AuAlSnS$_4$ (gold aluminum tin sulfide) in I-4, at the lattice parameters of AgAlSnS$_4$ by HISS -> calculated lowest direct band-gap energy E$_{dir}$ 2.745 eV